DFT results

vdW-DF-cx run on orthorhombic B4N3P (space group Amm2, no. 38) finished: hole effective mass (harmonic mean over directions) = 0.498 mₑ